According to DFT-r2SCAN, TaTiW8 [P-1] has a DOS within ~0.4 eV of EF of 0.484 states/eV per atom, a maximum zone-centre phonon frequency ω_max of the modelled cell of 313.7 cm⁻¹ and a mixing energy relative to TiW4 and TaW4 in the C2/m structure of -1.363 meV/atom.
According to rVV10, WPt3S8 [P-3m1] has a DOS within ~0.4 eV of EF of 0.194 states/eV per atom, a VRH shear modulus G of 31.73 GPa, a Hill Young's modulus EH of 78.83 GPa, a c11 of 171.9 GPa, a c12 of 51.40 GPa and a c13 of 27.50 GPa.
At the mTASK level, Sb2AsP9 [P1] shows a DOS within ~0.4 eV of EF of 0.134 states/eV per atom.
At the r²SCAN-L level, Y6BiO12 [R-3] (-2.4% uniaxial deformation along [0001], cell otherwise fixed) shows a DOS within ~0.4 eV of EF of 0.581 states/eV per atom.